Computed values

Crystal, Space group, Case, Method, Remark, Electron affinity [eV], expt.
Ga2PAs(11-20) surface, No. 156, t_film = 3.9 Å, HSE06@PBE, -, 3.50, -
BaClBr(100) surface, No. 129, t_film = 4.9 Å, PBE0@PBE, -, 1.57, -
CrOCl, Pmmn, "sheet, 2 layers", rVV10, -, 5.09, -
rocksalt ZnO(001) surface, No. 225, t_film = 19.2 Å, vdW-DF-cx, -, 3.90, "ZnO (wurtzite, P63mc): electron affinity 4.35 eV"
GaAlAs2(010) surface, No. 8, t_film = 8.0 Å, GGA-PBEsol, -, 4.21, -
MgCd3S2Te2(11-20) surface, No. 160, t_film = 10.8 Å, r²SCAN, -, 3.92, -
BAs, -, sheet, r²SCAN, -, 4.11, -
Ga3PAsSb(11-20) surface, No. 156, t_film = 8.1 Å, LDA, -, 4.28, -
Ga3Sc2AlN6, P31m, "(10-10) surface, 4.9 Å film", GGA-PBEsol, -, 2.80, -
Sc2Sb2SeS2Te3, -, sheet, GGA-PBE, doubtful, 4.60, -
alpha-PtO2, No. 164, "sheet, 3-layer-thick film", rev-vdW-DF2, -, 5.83, -
Sn3SiS8, -, sheet, GGA-PBEsol, -, 5.42, -
In2GaAlAs4(010) surface, No. 8, t_film = 10.5 Å, GGA-PBE, -, 4.13, -
InAlSb2(11-20) surface, No. 160, t_film = 9.1 Å, HSE06@PBE, -, 3.65, -
SnGeSSe, No. 6, "sheet, 1L", HSE06@PBE, doubtful, 3.66, -
GeS, -, sheet, PW91, -, 3.40, -
chalcopyrite AgInSe2(110) surface, -, t_film = 8.6 Å, PBE+D3, -, 4.31, -
Zn2SeTe(11-20) surface, No. 160, t_film = 8.4 Å, LDA, -, 3.68, -
SnSiO4(100) surface, No. 113, t_film = 8.9 Å, HSE06@PBE, -, 5.33, -
fluorite-type PbF2(111) surface, -, t_film = 17.0 Å, HSE06@PBE, -, 2.08, -
Si2GeSn(11-20) surface, No. 160, "H-passivated thin film, t = 8.2 Å", GGA-PBEsol, -, 3.54, -
WMo2S6, No. 8, "sheet, 2-layer-thick film", optB88-vdW, doubtful, 4.42, -
rocksalt PbSe(001) surface, No. 225, t_film = 15.4 Å, r²SCAN, -, 3.62, PbSe (Fm-3m): electron affinity 4.2 eV
InGaN2(100) surface, No. 31, t_film = 8.4 Å, HSE06@PBE, -, 4.41, -